DFT results

[r2SCAN+U+rVV10] K2TlTiBr6 (P-1): site moments (Ti) = 0.89 μB
[DFT (r2SCAN)] TaVFe (No. 74): site moments (Ta) = 0.05 μB, site moments (V) = -0.35 μB, site moments (Fe) = 2.00 μB
[r2SCAN+U] SrLaCrSnO6 (No. 7): site moments (Cr) = 2.43 μB
[DFT (r2SCAN)] tetragonal antiperovskite Cr3AsN: site moments (N) = -0.04 μB